Calculated properties

Compound  Case  Functional  Remark  Result
low-density amorphous InGaZnO4 (mass density 5.24 g/cm³) containing an O_i defect  peroxide site, distances for charge 0: r(In–O_a) = 2.18, 2.21 Å, r(Ga–O_b) = 1.96 Å, r(In–O_b) = 2.22 Å, E_C − E_F = 0, ref. ½O2  HSE06 (relaxed in HSE06)  a learned potential made the glass; not checked against measurements, and a related check on crystals missed; one site in one model  charged-state formation energy (q = 0) 0.66 eV; charged-state formation energy (q = -2) -2.10 eV
Ru(cymene) adsorbed on Ru(0001)  cymene: p-cymene  rev-vdW-DF2  this method missed its lab check  formation energy E_f with respect to solid ruthenium and gaseous CH4 and H2 7.50 eV
Si adatom on Mo(110) already carrying 7.1 SiCl species/nm²  in-plane cell area 1.12 nm²  r2SCAN+rVV10//rev-vdW-DF2  the same calculation in rev-vdW-DF2 missed its lab check on clean surfaces  formation energy relative to SiH4(g) and H2(g) 0.10 eV; shift in adsorption energy vs. the clean surface (positive if weaker) 1.29 eV